Calculated properties

P21/c ZrO2 with 6.25% of the cations replaced by Y, charge-balanced by O vacancies at 1.56% site concentration, on a (001) polar-phase template at +2% epitaxial strain, in its own energetically favored orientation, one Zr30Y2O63 quasirandom configuration; r2SCAN+rVV10; Y effective coordination number 6.8; average bond length lav of Y 2.270 Å; Zr effective coordination number 6.6; average bond length lav of Zr 2.137 Å; O effective coordination number 3.4; average bond length lav of O 2.145 Å
antipolar orthorhombic (Pbca) Hf0.5Zr0.5O2 with Y on 6.25% of the cation sites and compensating vacancies on 1.56% of the O sites, clamped to the polar phase's (001) plane at 0% biaxial strain, in its own lowest orientation, one quasi-random Hf15Zr15Y2O63 cell; r2SCAN+rVV10; Y effective coordination number 6.4; average bond length lav of Y 2.259 Å; Hf effective coordination number 6.8; average bond length lav of Hf 2.136 Å; Zr effective coordination number 6.7; average bond length lav of Zr 2.149 Å